DFT-HSE06 gives an Al–N defect pair (Al(Ge)–N(O)) in rutile germanium(IV) oxide (P42/mnm, no. 136) (remark: shallow levels aren't counted) a lowest stable charge state q_min of -2 e.